We ran r2SCAN+rVV10 on Rb₅Pd₂Cl₉ (P2/m) and found that its density is 3.15 g/cm3, its energy relative to competing phases is 64 meV/atom and its cohesive energy of the solid is 3.23 eV per atom. We ran DFT-PBEsol on Ni₂₂ZnB₆ (Fm-3m) and found that its density is 8.58 g/cm3 and its density of states at the Fermi energy is 0.81 per eV per atom. When Ba₄Co₂Ti₂O₁₁ (I4/mmm) is calculated with DFT (r2SCAN), the density is 6.14 g/cm3 and the cohesive energy of the solid is 5.77 eV per atom. We ran DFT-PBE on BaCd₂As₂ (Pnma) and found that its density is 6.07 g/cm3, its energy relative to competing phases is 38 meV/atom, its cohesive energy of the solid is 2.48 eV per atom and its density of states at the Fermi energy is 0.003 per eV per atom. We ran DFT-PBE on Sr2ScPaO6 (P21/c) and found that its density is 6.13 g/cm3 and its cohesive energy of the solid is 6.67 eV per atom. We ran r2SCAN+U on Ca4NiO5 (R-3m) and found that its density is 3.92 g/cm3 and its energy relative to competing phases is 40 meV/atom. When CoCrO4 (Cmcm) is calculated with r2SCAN+rVV10, the density is 4.26 g/cm3, the energy relative to competing phases is 36 meV/atom and the cohesive energy of the solid is 5.04 eV per atom. Experimentally, CoCrO4 (phase not stated) has a density of 4 g/cm³ (298 K). When LiCu2PS4 (Pc) is calculated with DFT (r2SCAN), the density is 3.43 g/cm3, the energy relative to competing phases is 13 meV/atom and the cohesive energy of the solid is 3.67 eV per atom. When Y₇As₃ (P6₃mc) is calculated with DFT (r2SCAN), the density is 5.27 g/cm3, the energy relative to competing phases is 66 meV/atom, the cohesive energy of the solid is 4.77 eV per atom and the density of states at the Fermi energy is 0.61 per eV per atom. We ran r2SCAN+rVV10 on Cs2Te2 (Pbam) and found that its density is 4.94 g/cm3, its energy relative to competing phases is -43 meV/atom and its cohesive energy of the solid is 2.74 eV per atom. When CaCuN (I4/mmm) is calculated with DFT (r2SCAN), the density is 4.05 g/cm3, the energy relative to competing phases is -58 meV/atom and the cohesive energy of the solid is 4.24 eV per atom. We ran DFT (r2SCAN) on Cs3InH6 (C2/m) and found that its density is 3.92 g/cm3, its energy relative to competing phases is 28 meV/atom and its cohesive energy of the solid is 2.03 eV per atom. We ran DFT (r2SCAN) on Ca₄HgO₅ (C2) and found that its density is 5.10 g/cm3, its energy relative to competing phases is 34 meV/atom and its cohesive energy of the solid is 4.97 eV per atom. When CrThS₃ (Pnma) is calculated with DFT (r2SCAN), the density is 6.07 g/cm3, the energy relative to competing phases is -8 meV/atom and the cohesive energy of the solid is 5.41 eV per atom. When LaNiSi₂ (Cmcm) is calculated with DFT (r2SCAN), the density is 5.85 g/cm3, the cohesive energy of the solid is 5.31 eV per atom and the density of states at the Fermi energy is 0.41 per eV per atom. We ran vdW-DF-cx on tetragonal LaBiOS₂ and found that its density is 6.35 g/cm3 and its energy relative to competing phases is 3 meV/atom.